Calculated properties

Li2BaMg2Si2 in R-3m, r2SCAN structure by r2SCAN + Boltzmann transport with a constant mean free path (remark: this method missed its lab check; its Fermi surface is small, so slight doping could change this greatly; it has a gap, or nearly one, in some functional, so may be no metal; the bands' parts of the mean Hall coefficient nearly cancel, so unequal scattering could change even its sign) => ordinary Hall coefficient for B ∥ a and ωcτ ≪ 1 at 295 K (RH < 0 for electrons) -144 ×10⁻¹⁰ m³/C, RH (ordinary, B → 0, B ∥ c, T = 295 K, negative if electron-like) 100 ×10⁻¹⁰ m³/C, low-field ordinary Hall constant at 295 K, averaged over field directions (positive if hole-like) -62.6 ×10⁻¹⁰ m³/C
the gas-phase oxidative addition Rh(MeCp) + H2 → RhH2(MeCp) by PW6B95-D3(BJ)//ωB97X-D3(BJ) (remark: the same calculation in ωB97M-V missed its lab check on transition metals' reaction enthalpies) => 298 K reaction enthalpy -110.5 kJ/mol
In-Ga-Zn oxide (amorphous, 2:3:1 metal atomic ratio), In atom (with a share of the trapped electrons; neighbours O at 2.19, 2.21, 2.22 and 2.33 Å; nearest metal In at 3.25 Å; 2.2 Å from the defect) at an O vacancy (charge 0; the missing O was bonded to 2 In and 1 Ga; nearest metals In at 2.2 Å, In at 2.3 Å, Ga at 2.9 Å, In at 3.0 Å and Zn at 3.4 Å) by DFT-r2SCAN (remark: a learned potential made the glass; it may ionize in a larger cell) => Δns in the atomic sphere relative to the same atom without the defect 0.20
Pca2₁ Hf0.5Zr0.5O2 with 6.25% Pb on cation sites, compensated by vacancies on 3.12% of O sites, stress-free, one quasi-random Hf15Zr15Pb2O62 cell, uniform polarization reversal with oxygen crossing the cation planes, through Pbcm by HSE06 on r2SCAN+rVV10 geometries => calculated band-gap energy (at the transition state) 4.1 eV
a single Cu adatom on Co(0001) with a quarter monolayer of N by RPBE (remark: the added element's arrangement is assumed) => adatom–Co bond length (shortest) at the lowest-barrier diffusion transition state 2.36 Å, transition-state height above the clean surface's topmost atom, for the lowest-barrier hop 0.99 Å, q_Bader at the saddle point of the easiest hop 0.25 e, absolute Hirshfeld spin moment of the adatom at the saddle point of the easiest hop 0.05 μB
Si in Fd-3m, no. 227, ordered alloy with Zn substituting for 1 of 16 Si atoms, neutral Si15Zn cell of symmetry F-43m, in tension along [111], other stresses relaxed by DFT-PBEsol (remark: not checked against measurements; earlier instabilities weren't tested) => ideal tensile strength (first maximum of the true stress) 18.8 GPa, ε_eng at peak tensile stress 20 %, Δσ_ideal/σ_ideal(pure host) -7.2 %
amorphous InGaZnO4 of low density (5.53 g/cm³), In atom (neighbours O at 2.07, 2.09, 2.28, 2.37 and 2.37 Å; nearest metal Zn at 3.14 Å; 2.11 Å from the defect) with the most spin in its sphere at an O vacancy (charge +1; the missing O was bonded to 2 In and 1 Zn; nearest metals In at 2.1 Å, In at 2.1 Å, Zn at 2.7 Å, Zn at 3.6 Å and Zn at 3.7 Å) by DFT-r2SCAN (remark: a learned potential made the glass; it may ionize in a larger cell; this form is never the stable one in HSE06) => s contribution to the local spin moment in the PAW sphere 0.081 electrons, p-electron spin moment of the atom within its PAW sphere 0.045 electrons, spin-up minus spin-down d occupation in the atom's PAW sphere 0.004 electrons
AsGaIn≡As• near Al2O3 on As-terminated In0.5Ga0.5As(001), 1.4 Å into the In0.5Ga0.5As from interface 2, the lower As-terminated (001) face of In0.5Ga0.5As against Al2O3, total charge 0, reaction: among the atoms of As• + HCl, a step that breaks As-H and forms As-H by r2SCAN+rVV10 (remark: one path at one site in one model; not checked against measurements) => energy difference between final and initial states, E_f − Ei -0.12 eV